Computed values

zinc-blende cadmium selenide (space group F-43m, #216), +3% uniaxial strain along [110], other dimensions held / N12 / lowest optical-branch frequency at the BZ center (negative for an imaginary mode): 150.2 cm^-1
Lu3 S8 Y1 (space group P1, #1), on the lattice of YSc3S8 / r2SCAN / static k value: 10.7
Sn3SSe5 (space group P3m1) / rev-vdW-DF2 / hole conductivity effective mass (directional harmonic mean): 0.541 m₀ / isotropic shear modulus μ (Hill approximation): 18.08 GPa / Hill-averaged Young's modulus: 45.85 GPa / elastic modulus C11: 97.92 GPa / elastic modulus C12: 27.48 GPa
Bi2 Br2 Ca1 Cd1 S4 (space group C2/m, #12) / r2SCAN / average bond length from Ca to its 6 closest atoms: 2.856 Å / average bond length from Cd to its 6 closest atoms: 2.743 Å
Mg2 Ti3 (space group R-3m, #166), -2.4% biaxial strain in the (0001) plane / LDA+SOC / electronic density of states near the Fermi level (within about 0.2 eV): 1.511 states/eV per atom / maximum local spin moment: 0.617 Bohr magnetons / largest magnitude of the atomic orbital moment μ_L: 0.012 Bohr magnetons
LiYRhSb (space group F-43m) / r2SCAN / volumetric mass density: 7.332 g/cc / avg. NN distance r_NN: 2.867 Å / lattice parameter a: 6.622 Å / average distance from the Y site to its 8 nearest neighbors: 2.867 Å
Na2CaGeCl6 (space group R3) / LDA / volume per atom: 23.8 Å³ per atom
Mo1 N4 Si2 V1 (space group P3m1, #156) / TM / E_form: -0.59 eV atom⁻¹
Cr4 Mo1 Sc1 (space group F-43m, #216) / HSE06 / electronic density of states near the Fermi level (within about 0.2 eV): 0.424 states/eV per atom
In4AsPSb2 (space group I-4) / r2SCAN / volume per atom: 30.9 Å³ per atom
ordered GaP0.5Sb0.5 (space group C2/m, #12) / PBEsol / speed of sound (shear waves, polycrystal): 1.950 km/s / Debye temperature from elastic wave velocities: 242.0 K
yttrium niobate (space group C2/m, #12) / r2SCAN / average distance from the Y site to its 6 nearest neighbors: 2.263 Å